DFT results

RPBE at r2SCAN's lattice run on monoclinic hafnium(IV) oxide in P21/c, no. 14, Hf-site Na, C1-symmetric defect with net charge -3 finished: average Na–O bond length over 3 bonds to the defect Na = 2.213 Å